Computed values

| Compound | Symmetry | System | Method | Remark | Result | experiment |
|---|---|---|---|---|---|---|
| SiC | No. 156 | under +2.25% shear between [112̄0] and [0001] | LDA | - | conduction-band effective mass 0.35 m_e | unstrained SiC (α, P63mc): electron mass = 0.6 m_e (averaged effective mass) |
| Y₃Sc₃C₂ | No. 12 | ordered C2/m structure with 50% unlike-atom pairs | PBEsol | - | electronic density of states near the Fermi level (within about 0.2 eV) 1.220 states/eV per atom; total energy with respect to the C2-ordered phase -1.194 meV per atom | - |
| Ga₂S₃ | No. 8 | +1.6% [001] uniaxial strain | r2SCAN | doubtful | lattice parameter a 16.00 Å | - |
| MoSn₂ | No. 70 | - | SevenNet-0 (machine-learned potential) | - | mean atomic volume 21.5 Å^3/atom | - |